[GGA-PBE] Al2 C4 Nb3 Ti3 (#164), -1% biaxial strain in the (0001) plane: density of states within about 0.4 eV of the Fermi energy = 0.309 states/eV per atom
[rev-vdW-DF2] Hf1 Pt1 S2 Te2 (#6), -1% biaxial strain in the (001) plane: volume per atom = 24 Å³ per atom
[MS2] NbSiC2 (P3m1), +1.2% uniaxial strain along [0001]: density of states within about 0.4 eV of the Fermi energy = 0.210 states/eV per atom
[GGA-PBEsol] CoPd (R-3m): lattice constant a = 2.647 angstrom, c-axis length = 12.68 angstrom, density = 10.71 g cm⁻³, average nearest-neighbour interatomic distance = 2.608 angstrom, shortest Co–X distance (X in the first shell) = 2.608 angstrom, longest Co–X distance (X = first-shell neighbor) = 2.647 angstrom
[GGA-PBEsol] Al1 In1 O3 (#161), +1.6% biaxial strain in the (0001) plane: lattice strain perpendicular to the (0001) planes = -1.144 %
[GGA-PBE] RbPbI2Br (P4/mmm), at 1 GPa: lattice constant a = 6.288 angstrom, c-axis length = 5.857 angstrom, density = 4.492 g cm⁻³, average nearest-neighbour interatomic distance = 3.288 angstrom, shortest I–X distance (X in the first shell) = 3.144 angstrom, longest I–X distance (X = first-shell neighbor) = 3.144 angstrom
[PBE+D3(BJ)] Hf1 Pt1 S4 (#10), -2.4% biaxial strain in the (100) plane: lattice constant a = 5.748 angstrom, unit-cell parameter b = 3.503 angstrom, c-axis length = 5.720 angstrom, density = 7.241 g cm⁻³, average nearest-neighbour interatomic distance = 2.432 angstrom, shortest S–X distance (X in the first shell) = 2.404 angstrom
[WC] Mg3 O8 Zn5 (#6): calculated energy band gap = 1.6 eV